First-principles data

- HfTi2CN2 (P3m1), neutral N vacancy (next to 3 Hf and 3 Ti), 24-atom host supercell: PW91 mean density of states in a window of roughly ±0.4 eV centred on EF 0.351 states/eV per atom